Simulation summary

r2SCAN on r2SCAN+rVV10 geometries run on adsorbate-free Co (0001) facet, C atom (in CH3Al; bonded to 3 H and Al) of reacted AlMe3 (split into CH3Al (on Co) and 2 × CH3 (on Co)), surface coverage 1.19 nm⁻² (remark: other products may be lower; the hole is probably overscreened in this small cell) finished: Bader charge on C in the core-hole state, including the charge of the hole = -1.35 e, number of electrons gained by the adsorbate on core-hole formation from Bader analysis, which overestimates the charge transfer = 0.92